First-principles data

[r2SCAN] ScAl in #221 (remark: not checked against measurements): bulk ballistic conductance per area at 300 K (along [110]) = 0.387 ×10¹⁵ S/m²
[RPBE on rescaled r2SCAN geometries] Pt2Al3 in #164 (remark: not checked against measurements): bulk ballistic conductance per area at 300 K (along [10-10]) = 0.476 ×10¹⁵ S/m²